Formula; Space group; Case; Theory; Remark; Reduction of the lattice thermal conductivity at 300 K [%]; Added thermal resistivity at 300 K [m K/kW]
4H-SiC; #186; hydrogen-for-carbon substitution, 4H polytype, quasi-cubic (k) C site, charge -1, H relaxed off the site, no free-carrier scattering, 1e20 defects/cm³, averaged over directions; HSE06 (partly with r²SCAN force constants) + T-matrix and Boltzmann transport; "the same calculation in r2SCAN missed its lab check on dopants that give free carriers; the defect's scattering is probably a little low; from a small supercell, whose images affect the defect strongly; rough, as an atom is too loosely held to be harmonic"; 80; 8.4